Computed values

## AgBr<sub>2</sub>GaI<sub>2</sub> (space group P1)
r2SCAN+rVV10 results
electron effective mass: 0.48 mₑ

## C<sub>28</sub>H<sub>20</sub>Cl<sub>6</sub>FeN<sub>4</sub> (space group P-1)
r2SCAN+rVV10 results
electron effective mass: 3.30 mₑ

## AgCrSe<sub>4</sub>Ti (space group Ima2)
r²SCAN results
electron effective mass: 0.96 mₑ

## Cl<sub>2</sub>Cs<sub>2</sub>F<sub>2</sub>Pd (space group Cmmm)
r2SCAN+rVV10 results
electron effective mass: 1.40 mₑ